Calculated properties

We ran HSE06+D3 on cubic NbRuSb in F$\bar{4}$3m, #216 and found that its net moment is 0.0 μB per atom.

When Pt5InSi in P4/mmm is calculated with r2SCAN, from the Fermi surface, the mean plasma frequency is 4.61 eV.

When cubic PdSbY in F$\bar{4}$3m, #216 is calculated with r2SCAN+rVV10, harmonic, the root-mean-square displacement of Sb along one axis at 298 K by r2SCAN with dispersion forces is 0.0735 Å.

We ran r²SCAN on BaPtIn3 in I4mm and found that its volume is 27 Å³ per atom.

We ran r²SCAN on rhombohedral Ba$_{2}$BiI in R$\bar{3}$m, #166 and found that its electronic permittivity is 6.50.

We ran HSE06 on trigonal F$_{6}$GeRb$_{2}$ and found that its theoretical least direct gap is 8.83 eV.

When rhombohedral CNTh$_{2}$ in R$\bar{3}$m, #166 is calculated with r²SCAN, the net moment is 0.0 μB per atom.

When PtSi (Pnma) is measured, the work function is 5.4 eV (approximate mid-value of reported values). We ran r²SCAN on the (101) surface plane of orthorhombic PtSi and found that its work function is 5.0 eV.

When K2TiF6 in P-3m1 is calculated with HSE06, the theoretical least direct gap is 7.14 eV.

We ran r2SCAN+rVV10, harmonic on half-Heusler PtSbSc and found that its top of the phonon spectrum by r2SCAN is 271 cm⁻¹, its most imaginary phonon (negative, or 0 if there is none) by r2SCAN is 0 cm⁻¹, its lowest optical phonon at Γ (negative if imaginary) by r2SCAN is 157 cm⁻¹, its mean frequency of Sb's vibrations by r2SCAN is 148 cm⁻¹, its root-mean-square displacement of Sb along one axis at 0 K by r2SCAN is 0.0325 Å and its mean force constant of Sb by r2SCAN is 170 N/m.

When OsBi2 in I4/mcm is calculated with r²SCAN, the energy of formation is 0.6 eV per atom.

We ran HSE06 on rhombohedral Ba$_{2}$BiCl in R$\bar{3}$m, #166 and found that its theoretical least direct gap is 1.43 eV.

When trigonal CuLaP$_{2}$Zn in P3m1, #156 is calculated with r²SCAN, the static permittivity is 26.

When K3AlF6 in Fm-3m is calculated with HSE06, the theoretical least direct gap is 8.71 eV.

We ran HSE06 on cubic Cs$_{2}$I$_{6}$KY in Fm$\bar{3}$m, #225 and found that its theoretical band gap is 4.3 eV.

We ran r2SCAN+rVV10 on α-Br$_{3}$CsPb and found that its energy of formation is -1.5 eV per atom.